Simulation summary

Pt(111)/w-AlN(0001)/Pt(111) capacitor in short circuit, 8 cation planes thick, fcc Pt strained to fit the film, abrupt single-domain model, with 2/3 N added for each outermost cation at its top interface, polarized toward the top interface
functional: PBEsol on r²SCAN+rVV10 geometries
remark: not checked against measurements; an electrode reconstructed; an electrode reconstructed in the reference capacitor; includes any change in the interface's reconstruction
nitrogen addition energy measured from the stoichiometric interface, with an uncorrected N2 reference at 0 K: 0.96 eV per N added

a shorted capacitor of polar (Pca21) HfO2 (111) between Ru(0001) electrodes, 6 cation planes thick, hcp Ru strained to fit the film, abrupt single-domain model, polarization counted from cubic fluorite, with 1/2 N added for each outermost cation at its top interface, polarized away from the top interface
functional: PBEsol on r²SCAN+rVV10 geometries
remark: not checked against measurements; includes any change in the interface's reconstruction
nitrogen addition energy measured from the stoichiometric interface, with an uncorrected N2 reference at 0 K: -0.53 eV per N added

a shorted capacitor of polar (Pca21) ZrO2 (111) between Ru(0001) electrodes, 6 cation planes thick, hcp Ru strained to fit the film, abrupt single-domain model, polarization counted from cubic fluorite, with 1/2 N added for each outermost cation at its top interface, polarized toward the top interface
functional: r²SCAN+rVV10
remark: not checked against measurements; includes any change in the interface's reconstruction
nitrogen addition energy measured from the stoichiometric interface, with an uncorrected N2 reference at 0 K: -1.17 eV per N added

W(110)/w-Al0.67Sc0.33N(0001)/W(110) capacitor in short circuit, 8 cation planes thick, ordered alloy with zigzag chains of the rarer cation, bcc W strained to fit the film, abrupt single-domain model, with 1/3 N added for each outermost cation at its top interface, polarized toward the top interface
functional: LDA on r²SCAN+rVV10 geometries
remark: not checked against measurements; includes any change in the interface's reconstruction
nitrogen addition energy measured from the stoichiometric interface, with an uncorrected N2 reference at 0 K: -2.49 eV per N added